When monoclinic ZnSr2Ge2 (C2/m) is calculated with DFT-r2SCAN, the Drude plasma frequency is 1.18 eV, the Fermi velocity v_F (rms) is 4.15 ×10⁵ m/s, the product of resistivity and mean free path is 157 ×10⁻¹⁶ Ω m², the smallest intraband plasma frequency is 0.89 eV, the largest principal plasma frequency is 1.47 eV and the ρλ product along the best axis is 106 ×10⁻¹⁶ Ω m².
When Li2AgVS4 (P-42m) is calculated with r²SCAN+rVV10, the in-plane (ab) electron effective mass is 2.9 m₀ and the electron mass parallel to the c-axis is 5.9 m₀.
We ran r²SCAN+U on rhombohedral WCaF6 (R-3) and found that its absolute local spin moment on W including SOC is 0.93 μB and its net spin magnetic moment including spin–orbit interaction is 1.93 μB per formula unit.
When Sr2RhZrO6 (Fm-3m) is calculated with DFT-r2SCAN, the real dielectric function ε_1(633 nm) is 4.7 and the imaginary part of the dielectric function at 633 nm is 0.28.
When rhombohedral AuLa2Te (R-3m) is calculated with r²SCAN+rVV10, the V_zz(La) is -4.36 ×10²¹ V/m², the La quadrupolar asymmetry parameter η_Q is 0.00, the unsigned quadrupole coupling constant (QCC) of La is 21.7 MHz, the highest La NQR frequency is 4.66 MHz, the V_zz(Te) is 1.42 ×10²¹ V/m² and the Te quadrupolar asymmetry parameter η_Q is 0.00.
When rhombohedral AlGaZn2Sc4 (R-3m) is calculated with DFT-r2SCAN, the ε_2 at 3 eV excluding the intraband (Drude) term is 13 and the ε_2 at 5 eV excluding the intraband (Drude) term is 7.2.
When orthorhombic IrGa2BiO8 (Cmmm) is calculated with DFT-r2SCAN, the elastic constant C44 is 121 GPa, the elastic constant C55 is 77.4 GPa and the elastic constant C66 is 39.2 GPa.
We ran DFT-r2SCAN on tetragonal CuRh9Ti2 (P4/mmm) and found that its bare intraband plasma frequency ħω_p is 5.00 eV, its smallest principal Drude plasma energy ħω_p is 4.28 eV, its lowest bulk plasmon energy is 9.68 eV, its LSPR quality factor −ε′/ε″ (λ = 633 nm) is 0.43, its solar absorptance of an opaque sample is 28 % and its T_vis of a 10 nm film is 11 %.
When triclinic MnCoTlCl6 (P1) is calculated with r²SCAN+U+rVV10, the volume per atom is 26 Å³/atom.
We ran DFT-r2SCAN on Ca5Sn3O (I4/mcm) and found that its volume per atom is 28 Å³/atom.
When rhombohedral Sn2AuS (R-3m) is calculated with DFT-r2SCAN, the V_zz(Sn) is 1.66 ×10²¹ V/m², the Sn quadrupolar asymmetry parameter η_Q is 0.00, the V_zz(S) is 0.55 ×10²¹ V/m², the S quadrupolar asymmetry parameter η_Q is 0.00, the unsigned quadrupole coupling constant (QCC) of S is 0.929 MHz and the highest S NQR frequency is 0.465 MHz.
We ran DFT-r2SCAN on tetragonal RuFeHf2 (P4/mmm) and found that its R at λ = 450 nm is 49 %, its R at λ = 550 nm is 49 %, its R at λ = 633 nm is 49 % and its R at λ = 650 nm is 50 %.
When rhombohedral CeKTe2 (R-3m) is calculated with r²SCAN+rVV10, the B/G ratio is 1.66, the longitudinal wave velocity is 3.30 km s⁻¹, the transverse elastic wave velocity v_t is 1.90 km s⁻¹, the mean sound velocity v_m is 2.11 km s⁻¹, the Debye temperature T_D is 188 K and the minimum lattice thermal conductivity is 0.35 W/(m K).
We ran r²SCAN+rVV10 shifted to the HSE06 gap on Sr2YAgSe4 (P2/m) and found that its static refractive index n(0) is 2.43, its high-frequency dielectric constant is 5.92, its refractive index n (λ = 589 nm) is 2.62, its Δn(λ → ∞) is 0.058, its Δn at 589 nm is 0.087 and its direct absorption edge (α = 1 μm⁻¹) is 2.76 eV.
We ran DFT-r2SCAN on orthorhombic Fe2RaS3 (Amm2) and found that its electron effective mass m* is 33.00 m₀.
When orthorhombic CuIrTi2 (Cmcm) is calculated with DFT-r2SCAN, the volume per atom is 15 Å³/atom.
We ran DFT-HSE06 on rhombohedral MoY6O12 (R-3) and found that its computed band gap E_g is 3.6 eV.
We ran r²SCAN shifted to the HSE06 gap on orthorhombic RuCs2Cl2F4 (Fmmm) and found that its static refractive index n(0) is 1.68, its high-frequency dielectric constant is 2.82, its refractive index n (λ = 589 nm) is 1.71, its Δn(λ → ∞) is 0.172, its Δn at 589 nm is 0.203 and its direct absorption edge (α = 1 μm⁻¹) is 3.61 eV.
We ran r²SCAN+rVV10 on orthorhombic SnAg2SrSe4 (I222) and found that its elastic constant C44 is 13.4 GPa, its elastic constant C55 is 15.1 GPa and its elastic constant C66 is 15.7 GPa.
We ran DFT-r2SCAN on orthorhombic strontium orthoborate (Sr3(BO3)2) (Pnnm) and found that its B/G ratio is 2.48, its longitudinal wave velocity is 5.75 km s⁻¹, its transverse elastic wave velocity v_t is 2.95 km s⁻¹, its mean sound velocity v_m is 3.30 km s⁻¹, its Debye temperature T_D is 403 K and its minimum lattice thermal conductivity is 1.1 W/(m K).
When Ta2FeRu5B2 (P4/mbm) is calculated with DFT-r2SCAN, the V_zz(Ta) is 10.8 ×10²¹ V/m², the Ta quadrupolar asymmetry parameter η_Q is 0.56, the unsigned quadrupole coupling constant (QCC) of Ta is 828 MHz, the highest Ta NQR frequency is 172 MHz, the V_zz(Fe) is -0.95 ×10²¹ V/m² and the Fe quadrupolar asymmetry parameter η_Q is 0.00.
When Ca8Al2Si (Immm) is calculated with DFT-r2SCAN, the NN Ca–Si separation is 2.99 Å, the NN Ca–Al separation is 3.32 Å and the distance between nearest calcium atoms is 3.34 Å.
We ran r²SCAN+rVV10 on monoclinic C4H2CoN2O5S (P2_1) and found that its enthalpy of formation is -0.7 eV atom⁻¹.
We ran DFT-r2SCAN on orthorhombic Mg5Sc6Ge (Cmmm) and found that its PDOS(E_F) of scandium 3d orbitals per eV per atom of Sc is 1.23, its PDOS(E_F) of germanium 4s orbitals per eV per atom of Ge is 0.006 and its PDOS(E_F) of germanium 4p orbitals per eV per atom of Ge is 0.15.